First-principles data

formula	space group	case	method	cubic-to-harmonic force ratio in percent at classical thermal displacements	Γ_4ph as a percentage of Γ_total for heat-carrying phonons	wave-like tunneling share of κL in percent
NaY3SiS7	P63	at a temperature of 600 K	DFT-r2SCAN	22	11	32